Simulation summary

Within r2SCAN, Hf₄In₂CP in P3̄m1, no. 164 is found to have an electric field gradient Vzz at In of -24.3 ×10²¹ V/m², an In-site field-gradient asymmetry parameter of 0.00, a magnitude of the In quadrupole coupling constant of 453 MHz, a frequency of the uppermost In NQR line of 75.5 MHz, an electric field gradient Vzz at C of 0.06 ×10²¹ V/m² and a C-site field-gradient asymmetry parameter of 0.00.
Within r2SCAN, Pd₃Sn₂Te₂ in P2₁/c, no. 14 is found to have an electric field gradient Vzz at Sn of 23.1 ×10²¹ V/m², a Sn-site field-gradient asymmetry parameter of 0.33, an electric field gradient Vzz at Te of -13.2 ×10²¹ V/m² and a Te-site field-gradient asymmetry parameter of 0.59.
Within r2SCAN, NaGd(SeO₄)₂ in P1̄, no. 2 is found to have an electric field gradient Vzz at Na of 1.20 ×10²¹ V/m², a Na-site field-gradient asymmetry parameter of 0.29, a magnitude of the Na quadrupole coupling constant of 3.02 MHz, a frequency of the uppermost Na NQR line of 1.53 MHz, an electric field gradient Vzz at Gd of 15.2 ×10²¹ V/m² and a Gd-site field-gradient asymmetry parameter of 0.65.
Zr₄Ga₂CN in P3̄m1, no. 164 was studied in r2SCAN, where its electric field gradient Vzz at N equals -0.36 ×10²¹ V/m², its N-site field-gradient asymmetry parameter equals 0.00, its magnitude of the N quadrupole coupling constant equals 0.177 MHz and its frequency of the uppermost N NQR line equals 0.133 MHz.
Within r2SCAN+rVV10, RbKAgI₃ in P2₁/m, no. 11 is found to have an electric field gradient Vzz at Rb of 2.46 ×10²¹ V/m², a Rb-site field-gradient asymmetry parameter of 0.51, a magnitude of the Rb quadrupole coupling constant of 7.96 MHz, a frequency of the uppermost Rb NQR line of 4.15 MHz, an electric field gradient Vzz at K of -0.41 ×10²¹ V/m² and a K-site field-gradient asymmetry parameter of 0.21.
Within r2SCAN, LiPaN₂ in I4₁/amd, no. 141 is found to have an electric field gradient Vzz at Li of 0.22 ×10²¹ V/m², a Li-site field-gradient asymmetry parameter of 0.00, a magnitude of the Li quadrupole coupling constant of 0.213 MHz, a frequency of the uppermost Li NQR line of 0.106 MHz, an electric field gradient Vzz at Pa of -2.95 ×10²¹ V/m² and a Pa-site field-gradient asymmetry parameter of 0.00.
Within r2SCAN, CrFeB in C2/m, no. 12 is found to have an electric field gradient Vzz at Cr of 0.94 ×10²¹ V/m², a Cr-site field-gradient asymmetry parameter of 0.73, a magnitude of the Cr quadrupole coupling constant of 3.41 MHz, a frequency of the uppermost Cr NQR line of 1.85 MHz, an electric field gradient Vzz at Fe of -1.16 ×10²¹ V/m² and a Fe-site field-gradient asymmetry parameter of 0.94.
Within r2SCAN+rVV10, CoFeSe₂ in P4̄m2, no. 115 is found to have an electric field gradient Vzz at Co of 4.06 ×10²¹ V/m², a Co-site field-gradient asymmetry parameter of 0.03, a magnitude of the Co quadrupole coupling constant of 41.2 MHz, a frequency of the uppermost Co NQR line of 8.84 MHz, an electric field gradient Vzz at Fe of 3.71 ×10²¹ V/m² and a Fe-site field-gradient asymmetry parameter of 0.46.
Ba₂Mg₁₅Zn₂ in R3̄m, no. 166 was studied in r2SCAN, where its electric field gradient Vzz at Ba equals -0.37 ×10²¹ V/m², its Ba-site field-gradient asymmetry parameter equals 0.00, its magnitude of the Ba quadrupole coupling constant equals 2.12 MHz, its frequency of the uppermost Ba NQR line equals 1.06 MHz, its electric field gradient Vzz at Zn equals -1.45 ×10²¹ V/m² and its Zn-site field-gradient asymmetry parameter equals 0.00.
Ti5BSb3 in P63/mcm was studied in r2SCAN, where its electric field gradient Vzz at B equals 0.54 ×10²¹ V/m², its B-site field-gradient asymmetry parameter equals 0.00, its magnitude of the B quadrupole coupling constant equals 0.532 MHz, its frequency of the uppermost B NQR line equals 0.266 MHz, its electric field gradient Vzz at Sb equals -16.0 ×10²¹ V/m² and its Sb-site field-gradient asymmetry parameter equals 0.59.
Y3NiSn3 in C2/m was studied in r2SCAN, where its electric field gradient Vzz at Ni equals -2.26 ×10²¹ V/m², its Ni-site field-gradient asymmetry parameter equals 0.38, its magnitude of the Ni quadrupole coupling constant equals 8.87 MHz and its frequency of the uppermost Ni NQR line equals 4.54 MHz.
Within r2SCAN+U, Fe₂GaO₄ in C2/c, no. 15 is found to have an electric field gradient Vzz at Ga of 1.08 ×10²¹ V/m², a Ga-site field-gradient asymmetry parameter of 0.77, a magnitude of the Ga quadrupole coupling constant of 4.45 MHz and a frequency of the uppermost Ga NQR line of 2.44 MHz.
Within r2SCAN, CoAl₂ in Fddd, no. 70 is found to have an electric field gradient Vzz at Co of -5.66 ×10²¹ V/m², a Co-site field-gradient asymmetry parameter of 0.34, a magnitude of the Co quadrupole coupling constant of 57.5 MHz and a frequency of the uppermost Co NQR line of 12.2 MHz.
Within r2SCAN, BaSrYNbO6 in P222 is found to have an electric field gradient Vzz at Y of -0.52 ×10²¹ V/m², an Y-site field-gradient asymmetry parameter of 0.93, an electric field gradient Vzz at Nb of 0.65 ×10²¹ V/m², a Nb-site field-gradient asymmetry parameter of 0.94, a magnitude of the Nb quadrupole coupling constant of 4.99 MHz and a frequency of the uppermost Nb NQR line of 0.770 MHz.
Within r2SCAN+rVV10, RhZr₂Te₄ in C2/m, no. 12 is found to have an electric field gradient Vzz at Rh of 2.58 ×10²¹ V/m², a Rh-site field-gradient asymmetry parameter of 0.89, an electric field gradient Vzz at Zr of -3.33 ×10²¹ V/m², a Zr-site field-gradient asymmetry parameter of 0.27, a magnitude of the Zr quadrupole coupling constant of 14.2 MHz and a frequency of the uppermost Zr NQR line of 4.19 MHz.
ScTiSb in P4/nmm, no. 129 was studied in r2SCAN, where its electric field gradient Vzz at Sc equals -2.38 ×10²¹ V/m², its Sc-site field-gradient asymmetry parameter equals 0.01, its magnitude of the Sc quadrupole coupling constant equals 12.6 MHz, its frequency of the uppermost Sc NQR line equals 2.71 MHz, its electric field gradient Vzz at Ti equals 1.44 ×10²¹ V/m² and its Ti-site field-gradient asymmetry parameter equals 0.07.
Within r2SCAN, SrCaSi in Pnma, no. 62 is found to have an electric field gradient Vzz at Sr of 3.08 ×10²¹ V/m², a Sr-site field-gradient asymmetry parameter of 0.53, a magnitude of the Sr quadrupole coupling constant of 22.7 MHz, a frequency of the uppermost Sr NQR line of 3.70 MHz, an electric field gradient Vzz at Ca of 0.83 ×10²¹ V/m² and a Ca-site field-gradient asymmetry parameter of 0.34.
VCo₃Pt₁₂ in P4/mmm, no. 123 was studied in r2SCAN, where its electric field gradient Vzz at V equals -2.17 ×10²¹ V/m², its V-site field-gradient asymmetry parameter equals 0.00, its magnitude of the V quadrupole coupling constant equals 2.72 MHz and its frequency of the uppermost V NQR line equals 0.584 MHz.
Within r2SCAN, Mg₂Pt₃Ge in P6₃/mmc, no. 194 is found to have an electric field gradient Vzz at Mg of -1.21 ×10²¹ V/m², a Mg-site field-gradient asymmetry parameter of 0.00, a magnitude of the Mg quadrupole coupling constant of 5.82 MHz, a frequency of the uppermost Mg NQR line of 1.75 MHz, an electric field gradient Vzz at Ge of -8.40 ×10²¹ V/m² and a Ge-site field-gradient asymmetry parameter of 0.00.
Zr₂Ag₂Zn₁₅ in R3̄m, no. 166 was studied in r2SCAN, where its electric field gradient Vzz at Zr equals -0.45 ×10²¹ V/m², its Zr-site field-gradient asymmetry parameter equals 0.00, its magnitude of the Zr quadrupole coupling constant equals 1.92 MHz, its frequency of the uppermost Zr NQR line equals 0.575 MHz, its electric field gradient Vzz at Ag equals -0.35 ×10²¹ V/m² and its Ag-site field-gradient asymmetry parameter equals 0.00.
Within r2SCAN, Ag₇Al in P4/mmm, no. 123 is found to have an electric field gradient Vzz at Al of -0.24 ×10²¹ V/m², an Al-site field-gradient asymmetry parameter of 0.00, a magnitude of the Al quadrupole coupling constant of 0.859 MHz and a frequency of the uppermost Al NQR line of 0.258 MHz.
Sr10RhRu4O20 in I4/m was studied in r2SCAN, where its electric field gradient Vzz at Rh equals -5.45 ×10²¹ V/m², its Rh-site field-gradient asymmetry parameter equals 0.00, its electric field gradient Vzz at Ru equals 4.97 ×10²¹ V/m², its Ru-site field-gradient asymmetry parameter equals 0.18, its magnitude of the Ru quadrupole coupling constant equals 55.3 MHz and its frequency of the uppermost Ru NQR line equals 16.5 MHz.
CuAuZn in I4mm was studied in r2SCAN, where its electric field gradient Vzz at Cu equals -1.15 ×10²¹ V/m², its Cu-site field-gradient asymmetry parameter equals 0.00, its magnitude of the Cu quadrupole coupling constant equals 6.14 MHz, its frequency of the uppermost Cu NQR line equals 3.07 MHz, its electric field gradient Vzz at Zn equals -0.51 ×10²¹ V/m² and its Zn-site field-gradient asymmetry parameter equals 0.00.
YScCu2 in P4/mmm was studied in r2SCAN, where its electric field gradient Vzz at Cu equals -1.88 ×10²¹ V/m², its Cu-site field-gradient asymmetry parameter equals 0.94, its magnitude of the Cu quadrupole coupling constant equals 10.0 MHz and its frequency of the uppermost Cu NQR line equals 5.69 MHz.
Within r2SCAN+rVV10, Ho₅PdSb₂ in Pnma, no. 62 is found to have an electric field gradient Vzz at Pd of 9.12 ×10²¹ V/m², a Pd-site field-gradient asymmetry parameter of 0.16, a magnitude of the Pd quadrupole coupling constant of 145 MHz, a frequency of the uppermost Pd NQR line of 43.4 MHz, an electric field gradient Vzz at Sb of -5.59 ×10²¹ V/m² and a Sb-site field-gradient asymmetry parameter of 0.80.
ZrVAt₆ in P3̄1m, no. 162 was studied in r2SCAN+rVV10, where its electric field gradient Vzz at Zr equals -2.50 ×10²¹ V/m², its Zr-site field-gradient asymmetry parameter equals 0.00, its magnitude of the Zr quadrupole coupling constant equals 10.6 MHz, its frequency of the uppermost Zr NQR line equals 3.19 MHz, its electric field gradient Vzz at V equals 0.47 ×10²¹ V/m² and its V-site field-gradient asymmetry parameter equals 0.00.
CaNiGe in I41md was studied in r2SCAN, where its electric field gradient Vzz at Ca equals -0.63 ×10²¹ V/m², its Ca-site field-gradient asymmetry parameter equals 0.25, its magnitude of the Ca quadrupole coupling constant equals 0.623 MHz, its frequency of the uppermost Ca NQR line equals 0.133 MHz, its electric field gradient Vzz at Ni equals -3.02 ×10²¹ V/m² and its Ni-site field-gradient asymmetry parameter equals 0.67.
FeCo₂CuN in P4/mmm, no. 123 was studied in r2SCAN, where its electric field gradient Vzz at Fe equals -9.05 ×10²¹ V/m², its Fe-site field-gradient asymmetry parameter equals 0.00, its electric field gradient Vzz at Co equals -6.42 ×10²¹ V/m², its Co-site field-gradient asymmetry parameter equals 0.61, its magnitude of the Co quadrupole coupling constant equals 65.2 MHz and its frequency of the uppermost Co NQR line equals 13.4 MHz.
Ag2SnSbSe4 in I4/mmm was studied in r2SCAN+rVV10, where its electric field gradient Vzz at Ag equals 0.97 ×10²¹ V/m², its Ag-site field-gradient asymmetry parameter equals 0.00, its electric field gradient Vzz at Sn equals -3.26 ×10²¹ V/m², its Sn-site field-gradient asymmetry parameter equals 0.00, its electric field gradient Vzz at Sb equals -2.48 ×10²¹ V/m² and its Sb-site field-gradient asymmetry parameter equals 0.00.
Within r2SCAN+rVV10, Mg₃HgCl₈ in R3̄m, no. 166 is found to have an electric field gradient Vzz at Mg of 0.37 ×10²¹ V/m², a Mg-site field-gradient asymmetry parameter of 0.83, a magnitude of the Mg quadrupole coupling constant of 1.76 MHz and a frequency of the uppermost Mg NQR line of 0.479 MHz.
Within r2SCAN, Ca₂La₃Sb₃O₁₄ in R3̄m, no. 166 is found to have an electric field gradient Vzz at La of -17.0 ×10²¹ V/m², a La-site field-gradient asymmetry parameter of 0.74, a magnitude of the La quadrupole coupling constant of 84.7 MHz, a frequency of the uppermost La NQR line of 17.1 MHz, an electric field gradient Vzz at Sb of -14.9 ×10²¹ V/m² and a Sb-site field-gradient asymmetry parameter of 0.08.
Within r2SCAN, Fe₅GaAl₂ in I4/mmm, no. 139 is found to have an electric field gradient Vzz at Ga of -3.27 ×10²¹ V/m², a Ga-site field-gradient asymmetry parameter of 0.00, a magnitude of the Ga quadrupole coupling constant of 13.5 MHz, a frequency of the uppermost Ga NQR line of 6.76 MHz, an electric field gradient Vzz at Al of -0.84 ×10²¹ V/m² and an Al-site field-gradient asymmetry parameter of 0.21.